Calculated properties

## KC$_2$N$_5$H$_4$O$_6$ [P1, triclinic], sheet, 2L
r²SCAN+rVV10 results
theoretical VBM–CBM gap: 2.07 eV

## CoBiAsO$_5$ [P-1, triclinic], Sb-on-Bi substitution, sublattice concentration 1/4
HISS results
theoretical widest band gap in the vicinity of the Fermi level: 4.860 eV
theoretical energy of the lowest unoccupied state relative to the highest occupied state: 4.860 eV
net μ$_{spin}$ per cell: 12 Bohr magnetons
highest spin magnetic moment among all atomic sites: 2.716 Bohr magnetons